Calculated properties

Formula, Space group, Case, Theory, Remark, Result
Sr3Ca2Al5Sn, P-6m2, -, revTPSS, doubtful: it includes the strain energy of another functional's geometry, ΔHf -0.3 eV per atom
CoIr2Ru, "I4/mmm, tetragonal", "(100) slab, d_slab = 7.5 Å", GGA-PBEsol, "doubtful: the cells may be in different spin or electronic states, so their differences needn't come from the stated change", magnetic moment 0.1 Bohr magnetons per atom